Computed values

subsurface interstitial C under the Si/Ti-terminated TiSi(210) surface (axes b < c < a, 1.0 C atoms/nm², most stable site up to 2.15 Å deep) was studied in rev-vdW-DF2 (remark: a host atom moved far off its site), where its height of C above the clean surface's top atoms equals -1.36 Å, its distance from C to the nearest Si equals 1.94 Å, its distance from C to the nearest Ti equals 2.13 Å and its Bader charge of C equals -2.04 e.

the saddle point for C migration into the Ti(0001) surface (C coverage 1.9 atoms/nm², between the most stable surface site and the most stable subsurface site up to 2.15 Å deep) was studied in rev-vdW-DF2 (remark: magnetic, but relaxed without spin), where its height of C above the clean surface's top atoms equals -0.14 Å, its distance from C to the nearest Ti equals 1.99 Å and its Bader charge of C equals -1.81 e.